When a surface As atom (bonded to 3 Ga, and to Ga of the adsorbate; 0.1 Å below the adsorbate-free surface's top heavy atom) beside intact adsorbed GaMe3 on clean GaAs(110) surface (0.74 nm⁻² coverage) is calculated with HSE06 ΔSCF on r2SCAN+rVV10 geometries (remark: its lab check passed, but had no case like this; at best metastable, as a reacted form is lower), the ΔEB(As 3d5/2) relative to the substrate line is 0.01 eV.

We ran HSE06 ΔSCF on r2SCAN+rVV10 geometries on an As atom (bonded to 3 H, and to Ga of the surface) of intact adsorbed AsH3 on clean GaN(101̄0) surface (1.01 nm⁻² coverage) (remark: not checked against measurements) and found that its As 3d5/2 BE shift from As with 3 bonded H neighbors in AsH₃ vapor is -0.34 eV.